crystal	symmetry	case	theory	remark	result
HfZr2TaO8	P-4m2, #115	under biaxial strain of -2% in the (100) plane	PET-OMAD-S (machine-learned potential)	-	energy difference ΔE with respect to the unstrained lattice 9.570 meV atom⁻¹; mean in-plane stress σ_∥ (positive = tensile) -7.106 GPa
MnSiN2	Pna21, #33	+1.5% shear deformation between [100] and [001]	MACE-MPA-0 (machine-learned potential)	-	energy difference ΔE with respect to the unstrained lattice 0.377 meV atom⁻¹; shear component of the stress tensor 0.729 GPa
Ge3Si	C2/m, #12	under biaxial strain of +1.6% in the (100) plane	rev-vdW-DF2	-	energy difference ΔE with respect to the unstrained lattice 5.744 meV atom⁻¹; mean in-plane stress σ_∥ (positive = tensile) 2.342 GPa
Cd2ZnTe3	I-4m2, #119	under biaxial strain of -3% in the (001) plane	Stillinger-Weber (force field)	-	energy difference ΔE with respect to the unstrained lattice 12.91 meV atom⁻¹; mean in-plane stress σ_∥ (positive = tensile) -2.154 GPa
AgCuGa2Se4	I-4, #82	under biaxial strain of -1% in the (001) plane	PET-MAD-S 1.6 (machine-learned potential)	-	energy difference ΔE with respect to the unstrained lattice 0.918 meV atom⁻¹; mean in-plane stress σ_∥ (positive = tensile) -0.632 GPa
Co3NiSi8	Pmmm	+4.5% uniaxial strain along [100]	PET-OMat-S (machine-learned potential)	-	energy difference ΔE with respect to the unstrained lattice 14.03 meV atom⁻¹; uniaxial stress (+ tensile, − compressive) 8.268 GPa
In3GaN4	Pm, #6	+1.2% shear deformation between [010] and [100]	GFN1-xTB (tight binding)	-	energy difference ΔE with respect to the unstrained lattice 0.198 meV atom⁻¹; shear component of the stress tensor 0.321 GPa
In6P3As2Sb	P3m1, #156	biaxially strained by -1.5% in the (0001) plane, cell otherwise fixed	GFN1-xTB (tight binding)	-	energy difference ΔE with respect to the unstrained lattice 5.369 meV atom⁻¹; mean in-plane stress σ_∥ (positive = tensile) -2.119 GPa
AlTaO4	C2/m, #12	under biaxial strain of +0.75% in the (001) plane	DFT (PBE)	-	energy difference ΔE with respect to the unstrained lattice 1.391 meV atom⁻¹; mean in-plane stress σ_∥ (positive = tensile) 2.725 GPa
Si2GeSn	P-4m2, #115	under biaxial strain of +0.75% in the (001) plane	GFN1-xTB (tight binding)	-	energy difference ΔE with respect to the unstrained lattice 0.814 meV atom⁻¹; mean in-plane stress σ_∥ (positive = tensile) 0.665 GPa
Ge9Si	I-4m2, #119	+2.4% shear deformation between [001] and [100]	DFT (PBEsol)	-	energy difference ΔE with respect to the unstrained lattice 2.489 meV atom⁻¹; shear component of the stress tensor 1.424 GPa
CeSi	Pnma, #62	-2% [010] uniaxial strain	CHGNet 0.3.0 (machine-learned potential)	-	energy difference ΔE with respect to the unstrained lattice 1.578 meV atom⁻¹; uniaxial stress (+ tensile, − compressive) -1.093 GPa
MgTe	Fm-3m, #225	biaxially strained by +1.5% in the (001) plane, cell otherwise fixed	WC	-	energy difference ΔE with respect to the unstrained lattice 4.154 meV atom⁻¹; mean in-plane stress σ_∥ (positive = tensile) 1.698 GPa
wurtzite InP	P63mc, #186	+2% [0001] uniaxial strain	PET-MAD-S 1.6 (machine-learned potential)	-	energy difference ΔE with respect to the unstrained lattice 3.612 meV atom⁻¹; uniaxial stress (+ tensile, − compressive) 2.261 GPa
CuInAl	Amm2, #38	+1% [100] uniaxial strain	CHGNet 0.3.0 (machine-learned potential)	doubtful: it relaxed to a cell whose proportions differ from the given one's by over 8%	energy difference ΔE with respect to the unstrained lattice 0.144 meV atom⁻¹; uniaxial stress (+ tensile, − compressive) 0.260 GPa
2H-CuAlO2	P63/mmc	-3.6% biaxial strain in the (0001) plane, other dimensions held	PET-OMat-S (machine-learned potential)	-	energy difference ΔE with respect to the unstrained lattice 33.02 meV atom⁻¹; mean in-plane stress σ_∥ (positive = tensile) -15.39 GPa
Ga6AlP3As4	R3m, #160	-1.5% [11-20] uniaxial strain	PET-OMat-S (machine-learned potential)	-	energy difference ΔE with respect to the unstrained lattice 1.731 meV atom⁻¹; uniaxial stress (+ tensile, − compressive) -1.681 GPa
Cd2Zn2S3Se	P3m1, #156	under biaxial strain of +0.5% in the (0001) plane	MACE-MPA-0 (machine-learned potential)	-	energy difference ΔE with respect to the unstrained lattice 0.359 meV atom⁻¹; mean in-plane stress σ_∥ (positive = tensile) 0.475 GPa
Na2CaNI	P4/mmm, #123	+1.5% [100] uniaxial strain	DFT (PBE)	-	energy difference ΔE with respect to the unstrained lattice 0.689 meV atom⁻¹; uniaxial stress (+ tensile, − compressive) 0.615 GPa
LaGaO3	Imma	+1.5% biaxial strain in the (010) plane, other dimensions held	r²SCAN+D4	-	energy difference ΔE with respect to the unstrained lattice 7.216 meV atom⁻¹; mean in-plane stress σ_∥ (positive = tensile) 6.325 GPa
YInN2	P4/mmm	+2% biaxial strain in the (001) plane	PET-OMat-S (machine-learned potential)	-	energy difference ΔE with respect to the unstrained lattice 9.219 meV atom⁻¹; mean in-plane stress σ_∥ (positive = tensile) 4.990 GPa
GaAl2N3	P63mc, #186	+1.8% shear deformation between [1-100] and [0001]	PET-MAD-S 1.6 (machine-learned potential)	-	energy difference ΔE with respect to the unstrained lattice 1.104 meV atom⁻¹; shear component of the stress tensor 1.879 GPa
HfGeO4	I41/a	+0.75% uniaxial strain along [110]	DFT (r2SCAN)	-	energy difference ΔE with respect to the unstrained lattice 0.547 meV atom⁻¹; uniaxial stress (+ tensile, − compressive) 2.274 GPa
MgSnSiO5	Amm2, #38	+0.8% [001] uniaxial strain	rigid-ion Morse (force field)	-	energy difference ΔE with respect to the unstrained lattice 0.363 meV atom⁻¹; uniaxial stress (+ tensile, − compressive) 1.284 GPa